When an In atom (neighbours O at 2.17, 2.17, 2.20, 2.20 and 2.20 Å; H at 1.94 Å; nearest metal Zn at 2.99 Å; 1.94 Å from the defect) at an O vacancy holding one H (charge 0; as H on metal; the missing O was bonded to 2 In and 1 Ga; nearest metals Ga at 1.7 Å, In at 2.0 Å, In at 2.4 Å, Ga at 3.3 Å and Zn at 3.4 Å) in a-InGaZnO4 (cooling rate 3 K/ps) is calculated with r2SCAN (remark: not checked against measurements; a learned potential made the glass; it may ionize in a larger cell; this method's Ga and In couplings were 30 to 70% too small in two measured radicals; the isotropic part lacks core polarization; this form is never the stable one in HSE06), the Fermi contact term for ¹¹⁵In is 503 MHz, the ¹¹⁵In hyperfine coupling tensor principal component (smallest in magnitude) is 484 MHz, the principal ¹¹⁵In hyperfine coupling constant of intermediate magnitude is 486 MHz and the largest-magnitude eigenvalue of the In-115 hyperfine matrix is 541 MHz.